Within DFT (LDA), Hg₂Cd₂SeTe₃ (#47) (on the lattice of Pb2Cd2SeTe3) (remark: doubtful) is found to have a DOS near EF (about ±0.2 eV) of 0.473 states/eV per atom. Within LDA (VWN), Ta₂Cu (#123) is found to have a DOS near EF (about ±0.2 eV) of 0.646 states/eV per atom and a mean magnitude of the group velocity on the Fermi surface of 4.438 10⁵ m/s. Cu₃Se₂ (#35) (-2.4% biaxial strain in the (001) plane) was studied in SCAN, where its DOS near EF (about ±0.2 eV) equals 0.792 states/eV per atom. Ta3Ru2 (P4/mmm) was studied in DFT-PBEsol, where its DOS near EF (about ±0.2 eV) equals 0.961 states/eV per atom. Nb₄CN₃ (#65) was studied in AM05, where its DOS near EF (about ±0.2 eV) equals 0.400 states/eV per atom. Ni₄AgCuSn₂ (#166) (+2.25% uniaxial strain along [0001]) was studied in DFT-PBEsol, where its DOS near EF (about ±0.2 eV) equals 0.523 states/eV per atom, its ΔE vs. the undeformed cell equals 3.798 meV/atom and its σ (uniaxial, tension positive) equals 3.989 GPa. Within DFT-PBE, nickeline (NiAs) (P63/mmc) is found to have a DOS near EF (about ±0.2 eV) of 0.593 states/eV per atom. Within DFT-r2SCAN, YIn₃ (#225) (at 3 GPa) is found to have a DOS near EF (about ±0.2 eV) of 0.658 states/eV per atom and a mean magnitude of the group velocity on the Fermi surface of 7.766 10⁵ m/s. Within rev-vdW-DF2, a sheet of PbSnSe3 (+1.2% uniaxial strain in its plane, at right angles to a shortest lattice vector) is found to have a DOS near EF (about ±0.2 eV) of 0.376 states/eV per atom, a ΔE vs. the undeformed cell of 0.632 meV/atom and an in-plane uniaxial stress (+ tensile, − compressive) of 0.548 N/m. NbWS₃Se (#156) was studied in GFN1-xTB (tight binding), where its DOS near EF (about ±0.2 eV) equals 0.772 states/eV per atom, its single-crystal elastic constant C11 equals 152.0 GPa, its single-crystal elastic constant C12 equals 34.52 GPa, its single-crystal elastic constant C13 equals 13.98 GPa, its single-crystal elastic constant C33 equals 108.2 GPa and its single-crystal elastic constant C44 equals -0.87 GPa. Within r2SCAN+rVV10, Ti₂NF₂Cl (#47) is found to have a DOS near EF (about ±0.2 eV) of 0.400 states/eV per atom. SnZnTe₂ (#166) was studied in rSCAN, where its DOS near EF (about ±0.2 eV) equals 0.285 states/eV per atom and its mean magnitude of the group velocity on the Fermi surface equals 7.560 10⁵ m/s. Within RPBE, ordered MnS₀.₅Te₀.₅ (#8) (remark: doubtful) is found to have a DOS near EF (about ±0.2 eV) of 0.246 states/eV per atom and a spin polarisation near the Fermi level of -31.41 %. LiOs₂AgO₆ (#155) was studied in DFT-PBEsol, where its DOS near EF (about ±0.2 eV) equals 0.596 states/eV per atom. bcc elemental tantalum (+4.5% biaxial strain in the (110) plane) was studied in TPSS, where its DOS near EF (about ±0.2 eV) equals 1.461 states/eV per atom, its mean magnitude of the group velocity on the Fermi surface equals 5.409 10⁵ m/s, its ΔE vs. the undeformed cell equals 58.03 meV/atom and its average in-plane stress (tensile positive) equals 10.18 GPa. Ba₂FeSnO₆ (#123) (-1.5% uniaxial strain along [001]) was studied in DFT-PBEsol (remark: doubtful), where its DOS near EF (about ±0.2 eV) equals 0.100 states/eV per atom and its spin polarisation near the Fermi level equals 3.68 %.